At the HSE level, the neutral point defect $\mathrm{V_{Pd}}$ in BaPdP [#187] (calculated in a cell of 24 atoms) (remark: doubtful) shows a density of states within about 0.4 eV of the Fermi level of 0.417 states/eV per atom.
At the HSE level, the neutral point defect $\mathrm{Ti_{Co}}$ (next to 6 Co, 2 Ru, 2 Ti and 2 W) in TiWRu$_3$Co$_3$ [#99] (calculated in a cell of 32 atoms) shows a density of states within about 0.4 eV of the Fermi level of 0.607 states/eV per atom.
At the optPBE-vdW level, Mg$_2$Pt$_6$B [#225] shows a density of states within about 0.4 eV of the Fermi level of 0.491 states/eV per atom.
At the optB88-vdW level, YTi$_3$Pd$_{12}$ [#123] shows a density of states within about 0.4 eV of the Fermi level of 0.270 states/eV per atom.
According to HSE, the point defect $\mathrm{Au_{Ag}}$ in Y$_2$AgSn [#123] (1-in-8 replacement) has a density of states within about 0.4 eV of the Fermi level of 0.606 states/eV per atom.
At the HSE level, the point defect $\mathrm{Bi_{V}}$ in A15 V$_3$Ni (1-in-24 replacement) shows a density of states within about 0.4 eV of the Fermi level of 0.790 states/eV per atom.
According to GGA-PBEsol, FeCo$_4$Pd$_4$Pt [#25] has a density of states within about 0.4 eV of the Fermi level of 1.129 states/eV per atom, a spin polarisation near the Fermi level of -66.75 %, a largest spin moment on one atom of 2.943 μB and an energy of mixing from FeCo4Pt5 and FeCo4Pd5 in the Pmmm structure of -2.060 meV/atom.
According to r2SCAN+rVV10, the point defect $\mathrm{Zn_{Al}}$ in YAlGe [#139] (1-in-10 replacement) has a density of states within about 0.4 eV of the Fermi level of 0.370 states/eV per atom.
At the r2SCAN+SOC level, the neutral point defect $\mathrm{V_{Ti}}$ (site 1 of 2) in ordered Hf$_{0.25}$Ti$_{0.75}$Si [#26] (calculated in a cell of 32 atoms) shows a density of states within about 0.4 eV of the Fermi level of 0.433 states/eV per atom.
According to r2SCAN+rVV10, BaNi$_4$Au$_8$ [#139] has a density of states within about 0.4 eV of the Fermi level of 0.751 states/eV per atom.
At the HSEsol level, VNi$_3$ [#194] shows a density of states within about 0.4 eV of the Fermi level of 0.453 states/eV per atom, a shear modulus (Hill average) of 112.3 GPa, a Young's modulus (Hill average) of 294.5 GPa, an elastic constant C11 of 458.5 GPa, an elastic constant C12 of 185.8 GPa and an elastic constant C13 of 150.5 GPa.
At the GGA-PBEsol level, the neutral point defect $\mathrm{V_{Tl}}$ in Tl$_2$WCl$_4$Br$_2$ [#12] (calculated in a cell of 36 atoms) shows a density of states within about 0.4 eV of the Fermi level of 0.773 states/eV per atom.